DFT results

compound & space group & case & method & remark & result & observed \\
\hline
Cr$_4$CoNiB$_4$ & Pmmm, #47 & 1/1 superlattice & r²SCAN & - & volumetric mass density 7.087 g/cm3; average nearest-neighbour interatomic distance 1.966 Å; unit-cell parameter a 3.016 Å; cell parameter along the b axis 4.350 Å; unit-cell parameter c 6.587 Å; Co–neighbour distance averaged over the 4 closest atoms 1.991 Å & - \\
Zr$_2$Rh & I4/mmm, #139 & - & DFT-LDA & doubtful: it includes the strain energy of another functional's geometry & formation energy -0.55 eV atom⁻¹ & - \\
Pb$_3$SnS$_2$Te$_2$ & Cm, #8 & - & r²SCAN+rVV10 & doubtful: it includes the strain energy of another functional's geometry & formation energy -0.53 eV atom⁻¹ & - \\
lanthanum tantalate & P2/c, #13 & - & GGA-PBEsol & - & formation energy -3.34 eV atom⁻¹ & - \\
Mg$_5$Y & Cmmm, #65 & - & vdW-DF2 & - & DOS within ~0.4 eV of E$_F$ 0.629 states/eV per atom & - \\
Hf$_4$C & Pm-3m, #221 & - & HSE03 & - & computed bandgap energy 0.00 eV & - \\
Ag4InGa & Amm2 & 1 + 1 superlattice & GGA-PBEsol & - & bulk modulus K 98 GPa & - \\
La$_2$Lu$_2$Si$_2$O & I4/mmm, #139 & - & optPBE-vdW & doubtful: it includes the strain energy of another functional's geometry & formation energy -1.39 eV atom⁻¹ & - \\
B1 zinc oxide & - & - & rigid-ion Morse (force field) & - & VRH shear modulus G 114.2 GPa; VRH Young's modulus 285.7 GPa; C11 326.5 GPa; C12 123.6 GPa; C44 123.6 GPa; ν$_H$ 0.251 & ZnO (P63mc): shear modulus = 45.6 GPa (polycrystal, 298 K), Young's modulus = 123 GPa; ZnO (zincite, P63mc): Poisson's ratio = 0.357 (polycrystal, 298 K, 99% dense, ultrasonic interferometry) \\
Sr$_4$SbBiO & I4mm, #107 & - & MACE-MPA-0 (machine-learned potential) & - & average volume per atom 31.5 Å^3/atom & - \\
CaCu$_2$O$_3$ & Pmmn, #59 & - & DFT-LDA & - & computed bandgap energy 0.00 eV & - \\
Ti2Fe3As2 & R3m & - & vdW-DF2 & doubtful & electron effective mass m* 3.04 m0 & - \\
PdPtNi$_2$Ge$_2$ & P4mm, #99 & 1/1 superlattice & GGA-PBEsol & - & computed bandgap energy 0.00 eV & - \\
NaPoS2 & I41/amd & - & PET-MAD-S 1.6 (machine-learned potential) & - & average volume per atom 24.0 Å^3/atom & - \\
sodium niobate & Pm-3m, #221 & - & RPA@r²SCAN & - & formation energy -2.63 eV atom⁻¹ & NaNbO3 (Pbcm): formation enthalpy = -1315.9 kJ/mol (298 K) \\
Hf2Ti2In & Pmmm & 1 + 1 superlattice & r²SCAN & - & average volume per atom 20.1 Å^3/atom & - \\
YCoFeGe$_2$ & I-4m2, #119 & - & LAK & - & DOS within ~0.4 eV of E$_F$ 0.545 states/eV per atom & - \\
MgNd2CoCd & P4/mmm & - & PET-OMat-S (machine-learned potential) & - & formation energy -0.07 eV atom⁻¹ & - \\
Hf3Zr3PtPd & R-3 & 2 + 2 superlattice & HSE12s & - & average volume per atom 20.1 Å^3/atom & - \\
HfNi$_4$Hg & F-43m, #216 & - & PET-OMat-S (machine-learned potential) & - & formation energy -0.33 eV atom⁻¹ & - \\
Ta$_2$Rh$_2$Cu$_2$Ni$_3$Pt$_3$ & R3m, #160 & 1/1 superlattice & GGA-PBEsol & - & DOS within ~0.4 eV of E$_F$ 0.997 states/eV per atom & - \\
potassium peroxide & Cmce, #64 & - & rSCAN & - & median optical excitation energy 10.02 eV & - \\
ordered Hg$_{0.5}$Zn$_{0.25}$Cd$_{0.25}$S & Cm, #8 & 1/1 superlattice & r²SCAN & - & harmonic average of the effective mass of holes over crystal directions 0.240 m0 & - \\
Zr$_2$CoNiGe$_2$ & P2$_1$/c, #14 & 2/2 superlattice & r²SCAN & - & volumetric mass density 7.984 g/cm3; average nearest-neighbour interatomic distance 2.510 Å; unit-cell parameter a 7.783 Å; cell parameter along the b axis 7.267 Å; unit-cell parameter c 6.551 Å; conventional-cell β 90.09 deg & - \\